Task: estimate the r2SCAN+D4 result for the (0001) surface of trigonal Te (P3121) (21.8 Å film) (remark: doubtful: it includes the strain energy of another functional's geometry).
Answer: surface energy 0.55 J/m2